First-principles data

When MgCdTe2 in Cm is calculated with r²SCAN+rVV10, the isochoric specific heat at 298 K is 0.244 J/(g K).
We ran r²SCAN on ullmannite-type IrSbSe and found that its isochoric specific heat at 298 K is 0.179 J/(g K).
When orthorhombic Ba2ScAlSe5 in Cmc2_1, No. 36 is calculated with r²SCAN+rVV10, the isochoric specific heat at 298 K is 0.287 J/(g K).
We ran r²SCAN+rVV10 on tetragonal AgMn2InSe4 in I-42m, No. 121 and found that its isochoric specific heat at 298 K is 0.294 J/(g K).
We ran r²SCAN on orthorhombic KLi2As in Pmmn, No. 59 and found that its isochoric specific heat at 298 K is 0.694 J/(g K).
When β-PrZnPO in R-3m is calculated with r²SCAN, the isochoric specific heat at 298 K is 0.349 J/(g K).
We ran r²SCAN on orthorhombic BaLa2O4 in Cmcm, No. 63 and found that its isochoric specific heat at 298 K is 0.325 J/(g K).
We ran r²SCAN on rhombohedral Mg2PSe in R3m, No. 160 and found that its isochoric specific heat at 298 K is 0.576 J/(g K).
We ran r²SCAN on monoclinic gallium tantalate in C2/m, No. 12 and found that its isochoric specific heat at 298 K is 0.353 J/(g K).
When cubic IrPS in P2_13, No. 198 is calculated with r²SCAN, the isochoric specific heat at 298 K is 0.240 J/(g K).
We ran r²SCAN on tetragonal LiSr2CoN2 in P4_2/mnm, No. 136 and found that its isochoric specific heat at 298 K is 0.469 J/(g K).
We ran r²SCAN on gudmundite (FeSbS) and found that its isochoric specific heat at 298 K is 0.313 J/(g K).
When rhombohedral SrAl2O(BO3)2 in R-3c, No. 167 is calculated with r²SCAN, the isochoric specific heat at 298 K is 0.672 J/(g K).
When triclinic Gd2W2O9 in P-1, No. 2 is calculated with r²SCAN, the isochoric specific heat at 298 K is 0.296 J/(g K).
We ran r²SCAN+rVV10 on triclinic C5H9N2NaO6 in P-1, No. 2 and found that its isochoric specific heat at 298 K is 1.23 J/(g K).
We ran r²SCAN on NaClO4·H2O in C2/c and found that its isochoric specific heat at 298 K is 0.988 J/(g K).
We ran r²SCAN+rVV10 on orthorhombic scandium oxychloride in Pmmn, No. 59 and found that its isochoric specific heat at 298 K is 0.636 J/(g K).
When trigonal MgBe2As2 in P-3m1, No. 164 is calculated with r²SCAN, the isochoric specific heat at 298 K is 0.552 J/(g K).
We ran r²SCAN+U on monoclinic MgNi2TeO6 in P2_1/c, No. 14 and found that its isochoric specific heat at 298 K is 0.510 J/(g K).
When triclinic TiTaV2O6 in P1, No. 1 is calculated with r²SCAN+U, the isochoric specific heat at 298 K is 0.447 J/(g K).
When triclinic SrMoN3 in P1, No. 1 is calculated with r²SCAN, the isochoric specific heat at 298 K is 0.411 J/(g K).
We ran r²SCAN+U on monoclinic Ba2Ni(OH)6 in P2_1/c, No. 14 and found that its isochoric specific heat at 298 K is 0.557 J/(g K).
When monoclinic ordered ZnTe0.5Se0.5 in Cm, No. 8 is calculated with r²SCAN+rVV10, the isochoric specific heat at 298 K is 0.283 J/(g K).
We ran r²SCAN+rVV10 on monoclinic tin(II) monofluorophosphate in P2_1/c, No. 14 and found that its isochoric specific heat at 298 K is 0.481 J/(g K).